AgGa2Al9 [P4/mmm] by r²SCAN => Al 3p orbital occupancy per atom 2.0, barycentre of the filled part of the Al 3p band referenced to the Fermi energy -4.41 eV
Ca2CuFeO3S [P4/nmm] by r²SCAN => Cu 3d orbital occupancy per atom 9.8, centroid of the occupied Cu 3d PDOS (E_VBM = 0) -2.09 eV, Fe 3d orbital occupancy per atom 5.9, centroid of the occupied Fe 3d PDOS (E_VBM = 0) -4.86 eV, O 2p orbital occupancy per atom 5.3, centroid of the occupied O 2p PDOS (E_VBM = 0) -4.11 eV
B10CaLa2O19 [C2] by r²SCAN => La 5d orbital occupancy per atom 1.1, centroid of the occupied La 5d PDOS (E_VBM = 0) -2.70 eV, La 4f orbital occupancy per atom 0.2, centroid of the occupied La 4f PDOS (E_VBM = 0) -1.75 eV, B 2p orbital occupancy per atom 1.1, centroid of the occupied B 2p PDOS (E_VBM = 0) -5.16 eV
lead feldspar (Al2O8PbSi2) [C2/c] by r²SCAN => Si 3p orbital occupancy per atom 0.9, centroid of the occupied Si 3p PDOS (E_VBM = 0) -3.90 eV, O 2p orbital occupancy per atom 5.2, centroid of the occupied O 2p PDOS (E_VBM = 0) -2.35 eV
BaIr4Ge6 [I-42m] by r²SCAN => Ge 4p orbital occupancy per atom 2.7, barycentre of the filled part of the Ge 4p band referenced to the Fermi energy -3.92 eV
Ba2Cu2AsP [P-6m2] by r²SCAN => As 4p orbital occupancy per atom 4.7, barycentre of the filled part of the As 4p band referenced to the Fermi energy -2.68 eV, P 3p orbital occupancy per atom 4.7, barycentre of the filled part of the P 3p band referenced to the Fermi energy -2.78 eV
La2Fe12P7 [Pm] by r²SCAN => P 3p orbital occupancy per atom 3.9, barycentre of the filled part of the P 3p band referenced to the Fermi energy -5.00 eV
Au2PtSn3 [R-3c] by r²SCAN => Pt 5d orbital occupancy per atom 9.1, barycentre of the filled part of the Pt 5d band referenced to the Fermi energy -3.55 eV, Au 5d orbital occupancy per atom 9.6, barycentre of the filled part of the Au 5d band referenced to the Fermi energy -5.32 eV, Sn 5s orbital occupancy per atom 1.6, barycentre of the filled part of the Sn 5s band referenced to the Fermi energy -7.35 eV
CuHfPt6 [P4/mmm] by r²SCAN => Hf 5d orbital occupancy per atom 2.9, barycentre of the filled part of the Hf 5d band referenced to the Fermi energy -3.80 eV, Pt 5d orbital occupancy per atom 8.9, barycentre of the filled part of the Pt 5d band referenced to the Fermi energy -3.49 eV, Cu 3d orbital occupancy per atom 9.8, barycentre of the filled part of the Cu 3d band referenced to the Fermi energy -2.05 eV
GaAl2B28 [P1] by r²SCAN => B 2p orbital occupancy per atom 2.4, barycentre of the filled part of the B 2p band referenced to the Fermi energy -5.36 eV
BaNi2Ir [R3m] by r²SCAN => Ba 5p orbital occupancy per atom 6.0, barycentre of the filled part of the Ba 5p band referenced to the Fermi energy -13.68 eV, Ni 3d orbital occupancy per atom 8.9, barycentre of the filled part of the Ni 3d band referenced to the Fermi energy -1.90 eV, Ir 5d orbital occupancy per atom 8.3, barycentre of the filled part of the Ir 5d band referenced to the Fermi energy -3.01 eV
CoPt9Ga2 [P4/mmm] by r²SCAN => Ga 4p orbital occupancy per atom 2.1, barycentre of the filled part of the Ga 4p band referenced to the Fermi energy -5.03 eV
C20H18OS [P2_1] by r2SCAN+rVV10 => S 3p orbital occupancy per atom 3.7, centroid of the occupied S 3p PDOS (E_VBM = 0) -3.44 eV
CuN4Zr6 [Cmcm] by r²SCAN => Cu 3d orbital occupancy per atom 9.6, barycentre of the filled part of the Cu 3d band referenced to the Fermi energy -3.63 eV, Zr 4d orbital occupancy per atom 2.7, barycentre of the filled part of the Zr 4d band referenced to the Fermi energy -3.03 eV, N 2p orbital occupancy per atom 4.1, barycentre of the filled part of the N 2p band referenced to the Fermi energy -5.13 eV
Rb2K2OI2 [I4/mmm] by r2SCAN+rVV10 => Rb 4p orbital occupancy per atom 6.0, centroid of the occupied Rb 4p PDOS (E_VBM = 0) -11.74 eV, K 3p orbital occupancy per atom 6.0, centroid of the occupied K 3p PDOS (E_VBM = 0) -13.88 eV, O 2p orbital occupancy per atom 5.4, centroid of the occupied O 2p PDOS (E_VBM = 0) -0.37 eV
Ti2Mn2CoIrGe2 [P-4m2] by r²SCAN => Ti 3d orbital occupancy per atom 2.9, barycentre of the filled part of the Ti 3d band referenced to the Fermi energy -2.82 eV, Mn 3d orbital occupancy per atom 6.2, barycentre of the filled part of the Mn 3d band referenced to the Fermi energy -1.56 eV, Co 3d orbital occupancy per atom 8.0, barycentre of the filled part of the Co 3d band referenced to the Fermi energy -2.49 eV